Simulation summary

compound & space group & method & net magnetization [Bohr magnetons per atom] \\
\hline
V12CoGa3 & Pmmm & DFT-r2SCAN & 0.00 \\
YBiSn2O7 & Imma & r2SCAN+rVV10 & 0.00 \\